First-principles data

Formula, System, Method, Remark, Result
Si substituting for Ru at the metastable form of the coincidence interface of RuAl(110) with O-terminated α-quartz SiO2(0001), "substituting for Ru 0.9 Å from the interface plane, one solute atom per 1.26 nm², matched at 10:6 surface cells, rotated by 0°, SiO2 strained by 1.1% and -1%", DFT-r2SCAN, "not checked against measurements; an idealized interface, with no sites tried inside the SiO2; the partner has distorted; the clean interface may be only metastable; may not be fully relaxed; the host has moments that may be an artifact; the interface was relaxed in a higher electronic state; the solute relaxes over 1 Å off that site", "bulk-to-segregation-site energy difference for the solute, substitutional in bulk RuAl as reference (negative = exothermic segregation) -2.73 eV"
Mo substituting for Al at the Σ3 (112)[1-10] symmetric tilt grain boundary in CsCl-type RuAl, one solute atom per 0.87 nm², DFT-r2SCAN, not checked against measurements; the host has moments that may be an artifact, "E_seg at the most stable segregation site, relative to a substitutional site in bulk RuAl (negative if bound) -0.44 eV"
S-for-Ru substitution at the CSL interface of RuAl(110) and TiN(111) (N-terminated), "one solute atom per 1.64 nm², matched at 13:21 surface cells, rotated by 11.3°, TiN strained by 1.7% and -1.2%", DFT-r2SCAN, "not checked against measurements; an idealized interface, with no sites tried inside the TiN", "E_seg at the most stable segregation site, relative to a substitutional site in bulk RuAl (negative if bound) -1.61 eV"